{"formula": "orthorhombic SrSbO2Br(010) surface", "sg": "Cmcm", "xc": "r2SCAN", "surface energy [J/m²]": 0.36}